Calculations on niobium dioxide (P2_1/c) with r2SCAN meta-GGA yield an energy of the lowest non-ferromagnetic order relative to the ferromagnetic state of -26.1 meV per magnetic atom.
Calculations on Heusler Pd2HfSn (Fm-3m) with DFT (PBEsol) yield an average volume per atom of 17.3 Å³ per atom.
Calculations on an oxygen vacancy in HZO (I-4m2) with r2SCAN, against HSE06's band edges yield an oxygen vacancy donor level below the conduction band minimum of 1.35 eV and a deepest defect energy level (above the VBM or below the CBM, whichever is closer) of 1.99 eV.
With r2SCAN+rVV10, we obtain for Al2SnSe4 (C2/c) an average volume per atom of 26.5 Å³ per atom.
Calculations on a (111) slab of Pd2AuIn (I4/mmm) with r2SCAN meta-GGA yield a surface formation energy of 1.29 J m⁻².
Calculations on Gd3Bi3Cd2TeO13 (C2/m) (face: (1 0 0)) with r2SCAN meta-GGA yield a γ_(100) for the most stable termination of 0.34 J m⁻².
Calculations on Zr15Ag2Hg2Sb (P42/m) with r2SCAN+rVV10 yield a volumetric mass density of 8.19 g/cm3, an energy above the lowest-energy combination of other phases of 28 meV atom⁻¹, a crystal binding energy relative to isolated atoms of 5.23 eV/atom and a DOS at the Fermi level of 0.54 per eV per atom.
With r2SCAN meta-GGA, we obtain for Sr4SiTeSe (I2_12_12_1) a net magnetization of 0.00 μ_B/atom.
With HSE06 hybrid DFT, we obtain for MoTeF10 (P2_1) a calculated E_gap of 3.37 eV.
With r2SCAN+rVV10, we obtain for Ca2RuH6 (Fm-3m) an enthalpy of formation of -0.72 eV/atom.
With r2SCAN+U, we obtain for a (0001) slab of MnVO2 (R-3m) a surface formation energy of 1.45 J m⁻².
Calculations on the (010) surface of RbTa2S4 (Pmmn) with r2SCAN meta-GGA yield a surface formation energy of 0.35 J m⁻².
With DFT (PBEsol), we obtain for Ti3VIr2O (Fd-3m) an average volume per atom of 13.3 Å³ per atom.
Calculations on Sc2HfNi4Ge2Si2 (Immm) with r2SCAN meta-GGA yield a net magnetization of 0.00 μ_B/atom.
With r2SCAN+rVV10, we obtain for SrMg3ZnTe5 (P2_13) an enthalpy of formation of -1.06 eV/atom.
With r2SCAN meta-GGA, we obtain for CsTb7Ni4Cu12Si14Bi2 (P4/mmm) an average volume per atom of 17.1 Å³ per atom.